1. SD-Li2PO2N: r2SCAN magnetic moment per atom 0.0 μB per atom
2. LiBrO3 (P63): r2SCAN magnetic moment per atom 0.0 μB per atom
3. TlTaB2O6 (Pmn21): r2SCAN magnetic moment per atom 0.0 μB per atom
4. Sr4AlSi7 (#146): r2SCAN magnetic moment per atom 0.0 μB per atom